Simulation summary

When Hf2TlN (R3m) is calculated with MACE-MPA-0 (machine-learned potential), the elastic constant C44 is 50.09 GPa, the Poisson's ratio (Hill average) is 0.299, the longitudinal speed of sound in a polycrystal is 3.874 km/s, the transverse speed of sound in a polycrystal is 2.075 km/s and the elastic Debye temperature is 268.3 K.